Calculated properties

When MgPd3Sn in C2/c, monoclinic is calculated with r2SCAN, the electrons per atom (filled shells, Pd 4d) is 9.5, the band centre from the Fermi level (filled shells, Pd 4d) is -3.04 eV, the electrons per atom (filled shells, Sn 5s) is 1.4, the band centre from the Fermi level (filled shells, Sn 5s) is -8.34 eV, the electrons per atom (filled shells, Sn 5p) is 3.0 and the band centre from the Fermi level (filled shells, Sn 5p) is -3.81 eV.

We ran r2SCAN on Ca4SiAs in P4/mmm and found that its electrons per atom (filled shells, Si 3p) is 4.5, its band centre from the Fermi level (filled shells, Si 3p) is -1.84 eV, its electrons per atom (filled shells, As 4s) is 1.8, its band centre from the Fermi level (filled shells, As 4s) is -11.14 eV, its electrons per atom (filled shells, As 4p) is 5.0 and its band centre from the Fermi level (filled shells, As 4p) is -3.13 eV.

When SrNiZn2Ga in P4/mmm is calculated with r2SCAN, the electrons per atom (filled shells, Ga 4p) is 3.0 and the band centre from the Fermi level (filled shells, Ga 4p) is -2.57 eV.

We ran r2SCAN+U on RbTl2UI8 in P-1, triclinic and found that its electrons per atom (filled shells, Rb 4p) is 6.0, its band centre from the valence band top (filled shells, Rb 4p) is -10.55 eV, its electrons per atom (filled shells, Tl 6s) is 2.0, its band centre from the valence band top (filled shells, Tl 6s) is -4.14 eV, its electrons per atom (filled shells, Tl 6p) is 0.9 and its electrons per atom (filled shells, U 6d) is 2.6.

We ran r2SCAN on LaIr2Ga2 in P4/nmm, tetragonal and found that its electrons per atom (filled shells, Ga 4s) is 1.1, its band centre from the Fermi level (filled shells, Ga 4s) is -7.07 eV, its electrons per atom (filled shells, Ga 4p) is 2.1 and its band centre from the Fermi level (filled shells, Ga 4p) is -3.45 eV.

We ran r2SCAN+rVV10 on La2AtBr5 in Pm, monoclinic and found that its electrons per atom (filled shells, La 5d) is 1.7, its electrons per atom (filled shells, La 4f) is 0.2, its band centre from the valence band top (filled shells, La 4f) is -1.49 eV, its electrons per atom (filled shells, At 6p) is 5.2, its band centre from the valence band top (filled shells, At 6p) is -0.92 eV and its electrons per atom (filled shells, Br 4p) is 5.4.

When RbScI4 in C2/c, monoclinic is calculated with r2SCAN+rVV10, the electrons per atom (filled shells, Rb 4p) is 6.0, the band centre from the valence band top (filled shells, Rb 4p) is -10.10 eV, the electrons per atom (filled shells, Sc 3d) is 1.6, the electrons per atom (filled shells, I 5p) is 5.4 and the band centre from the valence band top (filled shells, I 5p) is -1.35 eV.

We ran r2SCAN+U on CaLa2Cr2Ti2O12 in C2, monoclinic and found that its electrons per atom (filled shells, Ti 3d) is 1.9, its band centre from the valence band top (filled shells, Ti 3d) is -3.65 eV, its electrons per atom (filled shells, O 2p) is 4.9 and its band centre from the valence band top (filled shells, O 2p) is -2.70 eV.

We ran r2SCAN+U+rVV10 on cobalt bloom (Co3(AsO4)2·8H2O) and found that its electrons per atom (filled shells, Co 3d) is 7.2, its band centre from the valence band top (filled shells, Co 3d) is -2.29 eV, its electrons per atom (filled shells, H 1s) is 0.4, its band centre from the valence band top (filled shells, H 1s) is -7.93 eV, its electrons per atom (filled shells, As 4s) is 0.5 and its band centre from the valence band top (filled shells, As 4s) is -9.29 eV.

We ran r2SCAN+rVV10 on C12H9ClFNO3 in P-1 and found that its electrons per atom (filled shells, C 2p) is 2.6, its band centre from the valence band top (filled shells, C 2p) is -5.37 eV, its electrons per atom (filled shells, H 1s) is 0.7, its band centre from the valence band top (filled shells, H 1s) is -5.70 eV, its electrons per atom (filled shells, O 2p) is 4.7 and its band centre from the valence band top (filled shells, O 2p) is -3.42 eV.

We ran r2SCAN on Na3NbF8 in C2/c, monoclinic and found that its electrons per atom (filled shells, Nb 4d) is 2.1, its band centre from the valence band top (filled shells, Nb 4d) is -3.65 eV, its electrons per atom (filled shells, F 2p) is 5.6 and its band centre from the valence band top (filled shells, F 2p) is -1.74 eV.

We ran r2SCAN on La7Ta3W4O30 in P-1, triclinic and found that its electrons per atom (filled shells, La 5d) is 1.0, its band centre from the valence band top (filled shells, La 5d) is -2.70 eV, its electrons per atom (filled shells, La 4f) is 0.2, its band centre from the valence band top (filled shells, La 4f) is -1.62 eV, its electrons per atom (filled shells, Ta 5d) is 2.3 and its band centre from the valence band top (filled shells, Ta 5d) is -3.08 eV.